DFT results

We ran MS-PBEl on Ca3Hg2P4 (space group C2/m) (remark: doubtful: it includes the strain energy of another functional's geometry) and found that its formation energy from the elements is -0.70 eV/atom.
We ran PBEsol on CaCo₃B₂ (space group P6/mmm) and found that its formation energy from the elements is -0.36 eV/atom.